First-principles data

Crystal & System & Method & Remark & Result \\
\hline
otherwise clean Si(001)-2×1 & reaction SiH2Cl* → SiH2* + Cl* (decomposition of an adsorbed fragment; the group's Cl moves to a surface Si atom that is three or more bonds from its site, and its Si atom bonds to a surface Si atom that is two bonds from its site) at the two atoms of one dimer (Si-SiH2Cl and Si-Cl), 2.36 nm² cell & rev-vdW-DF2//r2SCAN+rVV10 & not checked against measurements & reaction energy to the product at the most stable site found -0.73 eV \\
non-crystalline Al$_2$O$_3$ with 7.2 surface OH groups per square nanometer & reaction Mo(CO)6 → Mo(CO)5* + CO at a full inhibitor layer of acetylacetone (enol) (bound by Hacac + OH* → C5H7O2* + H2O; 3.6 per nm²), 1.11 nm² surface unit cell & r2SCAN+rVV10 & a surface atom is drawn up, over an unknown barrier; an unconfirmed saddle; one patch of a glass that a learned potential made; the slab has a lower form & transition-state Bader charge of the reacting O atom -1.40 e; transition-state Bader charge of the reacting Mo atom 1.47 e; transition-state Bader charge of the reacting C atom 1.14 e \\
interstitial Cu atom in a-SiOₓ (x = 1.75) & net charge -1, mean of per-cell minimum-energy sites & r²SCAN & this method missed its lab check; the glass is a bond-switching model & minimum interatomic distance to Cu 1.81 angstrom \\
beta-Si$_3$N$_4$ (0001) surface bearing 6.0 NH$_2$ and 6.0 NH per nm² & etch step (*N)2SiF2 + CH2F2(g) → (*N)SiF3 + *N(CH2F) (CH2F2 breaking the Si-N back bond; once the site has reacted with 1 HF; the site also has a dative bond to *NH2), surface unit cell of 1.50 nm² & transition-state theory on RPBE//r2SCAN+rVV10 & r2SCAN+rVV10 missed its lab check on barriers & log10(rate/s⁻¹) per free site, from the gas at 1 Torr and 25 °C -55.2; log10(rate/s⁻¹) per free site, from the gas at 1 Torr and 250 °C -31.2; log10(rate/s⁻¹) per free site, from the gas at 1 Torr and 600 °C -18.1 \\